At the PBEsol level, tetragonal TaRb2FrO4 in I-42m (on the lattice of FrK2TaO4) shows a lowest optical phonon at the zone centre (negative if imaginary) of -51.60 cm⁻¹. According to r2SCAN+rVV10, rhombohedral Cr3V5 in R32 has a density of states within about 0.4 eV of the Fermi level of 1.077 states/eV per atom and an energy of mixing from Cr and V in the Pm-3n structure of -5.529 meV/atom. According to LDA, monoclinic Pb4Se5S3 in Cm has a density of states within about 0.4 eV of the Fermi level of 0.650 states/eV per atom, a shear modulus (Hill average) of 13.62 GPa, a Young's modulus (Hill average) of 35.50 GPa, a highest zone-centre vibration of the computed cell of 243.7 cm⁻¹, a Poisson's ratio (Hill average) of 0.303 and a longitudinal speed of sound in a polycrystal of 2.603 km/s. According to PET-OMAD-S+D3(BJ) (machine-learned potential), monoclinic magnesium metasilicate (MgSiO3) in C2/m (+1.6% biaxial strain in the (001) plane) has a mean lattice thermal conductivity at 300 K of 24.32 W/(m K) and a mean lattice thermal conductivity at 300 K with a single isotope of each element of 24.80 W/(m K). As measured, unstrained MgSiO3 (enstatite, Pbca) has a thermal conductivity of 4.34 W/(m K) (293 K).